Ta3TiVC5 [I4mm], neutral C vacancy (next to 5 Ta and 1 Ti), 50-atom cell by DFT-HSE06 => near-Fermi-level density of states (DOS, window half-width ≈ 0.4 eV) 0.296 states/eV per atom
BaIrIn2 [R3m] by DFT-HSE06 => near-Fermi-level density of states (DOS, window half-width ≈ 0.2 eV) 0.476 states/eV per atom, mean Fermi speed 4.940 10⁵ m/s
kesterite Cu2ZnGeS4 [I-4], Pt substituting for Ge, 1 in 4 by DFT-PBEsol => energy of substitution 1.62 eV
Pt3Cu2In [Cmmm], (010) surface, 18.1-Å-thick slab by rev-vdW-DF2 => near-Fermi-level density of states (DOS, window half-width ≈ 0.2 eV) 0.388 states/eV per atom
Hf3RhCu2Al3 [P31m] by DFT-HSE06 => near-Fermi-level density of states (DOS, window half-width ≈ 0.4 eV) 0.473 states/eV per atom
ordered Si1.5Sn0.5C [P3m1], boron substitutional on carbon (site 2 of 4), sublattice concentration 1/12 by DFT-r2SCAN => unit-cell edge length a 3.469 Å, c-axis length 17.62 Å, ⟨d⟩ from the doped site to its 4 NNs 2.141 Å, ΔV_atom/V_atom 0.276 %
HfTiPd4Al2 [P-6m2], (11-20) surface, 6.3-Å-thick slab by HISS => work function Φ 4.38 eV
AlSiO3 [P-31m] by DFT-HSE06 => ΔH_f -2.81 eV atom⁻¹
KLa2TaO6 [R3], cesium substitutional on potassium, sublattice concentration 1/4 by DD-r2SCANH => theoretical maximum gap around the Fermi energy 6.128 eV, theoretical highest occupied to lowest unoccupied eigenvalue gap 6.128 eV
Pt2Ni [I4/mmm], (100) surface, 6.8 Å film by N12 => near-Fermi-level density of states (DOS, window half-width ≈ 0.2 eV) 1.760 states/eV per atom, spin polarization near the Fermi level -36.46 %, maximum atom-resolved spin moment 0.798 Bohr magnetons
wolframite-type FeVO4 [P2/c], (001) surface, 7.1-Å-thick slab by DFT-HSE06 (remark: not the ground state) => EA 5.21 eV
La3Au3Al5Ga [Cm] by DFT-r2SCAN => calculated density 7.426 g cm⁻³, mean nearest-neighbour (NN) spacing 2.733 Å, unit-cell edge length a 7.505 Å, unit cell dimension b 13.00 Å, c-axis length 6.094 Å, angle β between the conventional lattice vectors a and c 114.2 deg
Sr2WO5 [C2] by DFT-r2SCAN => ΔH_f -2.90 eV atom⁻¹
Nb4Mo5 [P-3m1], Ti substituting for Nb (next to 8 Mo and 6 Nb), 1 in 16 by MACE-MPA-0 (machine-learned potential) => energy of substitution -0.04 eV
TaWMo2Se8 [Cm], neutral molybdenum self-interstitial, 24 atoms/cell by HISS (remark: doubtful: the cells may differ in a second way, such as a distortion that only some of them made, so their differences needn't come from the stated change) => near-Fermi-level density of states (DOS, window half-width ≈ 0.4 eV) 0.091 states/eV per atom
ordered Mo0.375W0.625N [C2/m] by DFT-PBEsol => near-Fermi-level density of states (DOS, window half-width ≈ 0.4 eV) 0.359 states/eV per atom, frequency of the highest optical mode at Γ in the computed cell 615.5 cm⁻¹, enthalpy of mixing ΔH_mix from the P63/mmc end members MoN and WN -0.358 meV/atom
Mn2FePtNi8 [Cm] by DFT-r2SCAN => volume 11.6 Å³/atom
Cu2ZnSiSSe3 [P1], neutral copper-site vacancy, 40 atoms/cell by r2SCAN+SOC => theoretical maximum gap around the Fermi energy 1.179 eV, theoretical highest occupied to lowest unoccupied eigenvalue gap 0.000 eV
MgYCu [Pbcm], gold substitutional on magnesium, sublattice concentration 1/8 by optB88-vdW => near-Fermi-level density of states (DOS, window half-width ≈ 0.4 eV) 0.692 states/eV per atom
TiRh, (001) slab, around 8 Å in thickness by vdW-DF3-opt1 => work function Φ 4.59 eV
PtNi2, (010) slab, ~11 Å thick, outermost Ni replaced by Pd by DFT-PBEsol => near-Fermi-level density of states (DOS, window half-width ≈ 0.2 eV) 1.496 states/eV per atom, spin polarization near the Fermi level -52.95 %, maximum atom-resolved spin moment 0.804 Bohr magnetons
Ti2Pt3Zn2 [R-3m] by DFT-r2SCAN => unit-cell edge length a 4.419 Å, c-axis length 19.99 Å, calculated density 11.96 g cm⁻³, mean nearest-neighbour (NN) spacing 2.563 Å, smallest interatomic separation 2.540 Å
ZnVF5 [C2/c] by DFT-HSE06 (remark: doubtful) => theoretical maximum gap around the Fermi energy 3.553 eV
RbYIn2Cl6 [R3], neutral Cl vacancy (site 1 of 2), 30-atom cell by DFT-PBEsol => net spin magnetisation per cell 1 Bohr magnetons, maximum atom-resolved spin moment 0.152 Bohr magnetons
As2SeSBr2 [Pm] by DFT (LDA) => enthalpy of mixing ΔH_mix from the P21/m end members AsSBr and AsSeBr 2.009 meV/atom
bixbyite La2O3, gadolinium substitutional on lanthanum (site 1 of 2), sublattice concentration 1/16 by MACE-MPA-0 (machine-learned potential) => energy of substitution 0.07 eV
TiCoAl [Cmcm] by EAM (force field) (remark: doubtful: it relaxed to a cell whose proportions differ from the given one's by over 8%; without LO-TO splitting) => maximum zone-center phonon frequency (no LO-TO splitting) 316 cm⁻¹
Ta2Fe3Co [P63/mmc] by EAM (force field) => C44 74.54 GPa, Hill-averaged Poisson ratio 0.330, longitudinal sound velocity v_l (polycrystalline) 5.071 km s⁻¹, polycrystalline shear wave velocity 2.552 km s⁻¹, θ_D^el 362.1 K
IrNi3CuAl5 [P4mm], (110) surface, 4.1-Å-thick slab by DFT-HSE06 => theoretical bandgap energy 0.00 eV
SrNiGe2 [P2/m], neutral nickel-on-germanium antisite (site 2 of 3), 32 atoms/cell by DFT-HSE06 => near-Fermi-level density of states (DOS, window half-width ≈ 0.4 eV) 0.346 states/eV per atom
La2GeMoO8 [I-4], neutral Mo vacancy, 48-atom cell by DFT-r2SCAN => net spin magnetisation per cell 6 Bohr magnetons, maximum atom-resolved spin moment 1.024 Bohr magnetons
Sc2BiSbTe6 [Cm], freestanding sheet, layer count 1 by PET-OMAD-S+D3(BJ) (machine-learned potential) => cleavage energy E_cl 0.67 J m⁻²